DFT results

When antipolar orthorhombic (Pbca) HfO2 with Si on 6.25% of the cation sites and Ti on 6.25% of the cation sites (stress-free, one quasi-random Hf28Si2Ti2O64 cell) is calculated with r²SCAN+rVV10, the mean atomic charge of Si from Bader analysis is 3.28 e, the mean atomic charge of Hf from Bader analysis is 2.73 e, the mean atomic charge of Ti from Bader analysis is 2.34 e and the mean atomic charge of O from Bader analysis is -1.37 e.